Calculated properties

Formula & Symmetry & Theory & Result \\
\hline
YbZr4S8 & R-3m & r²SCAN & maximum ρλ over the transport axes 44.3 ×10⁻¹⁶ Ω m² \\
calcium magnesium antimonide Ca₃Mg₂Sb₄ & C2/m & r²SCAN+rVV10 & maximum ρλ over the transport axes 305 ×10⁻¹⁶ Ω m² \\
TiNi12Al3 & P4/mmm & r²SCAN & maximum ρλ over the transport axes 27.9 ×10⁻¹⁶ Ω m²; degree of spin polarization of the current 8 % \\
ZrMn5P3 & P21/m & r²SCAN & maximum ρλ over the transport axes 30.9 ×10⁻¹⁶ Ω m²; degree of spin polarization of the current -5 % \\
SrPd4Ag2 & I4/mmm & r²SCAN & maximum ρλ over the transport axes 23.0 ×10⁻¹⁶ Ω m² \\
Ca₂IrAg intermetallic & P4/mmm & r²SCAN & maximum ρλ over the transport axes 20.3 ×10⁻¹⁶ Ω m² \\
Ni3Ti-type ZrPd₃ & - & r²SCAN & maximum ρλ over the transport axes 41.3 ×10⁻¹⁶ Ω m² \\
barium manganese sulfide Ba₂MnS₄ & I4/mmm & r²SCAN+rVV10 & maximum ρλ over the transport axes 57.7 ×10⁻¹⁶ Ω m²; degree of spin polarization of the current 76 % \\
Sc₄SnGeC₂ & P6̄m2 & r²SCAN & maximum ρλ over the transport axes 863 ×10⁻¹⁶ Ω m² \\
Nb14MoPt & P4/mmm & r²SCAN & maximum ρλ over the transport axes 7.71 ×10⁻¹⁶ Ω m² \\
ScAu₂In₂ intermetallic & Pmmn & r²SCAN & maximum ρλ over the transport axes 81.8 ×10⁻¹⁶ Ω m² \\
Cs₂AlTe₃O₁₂ & R3̄m & r²SCAN & maximum ρλ over the transport axes 127 ×10⁻¹⁶ Ω m²; degree of spin polarization of the current -100 % \\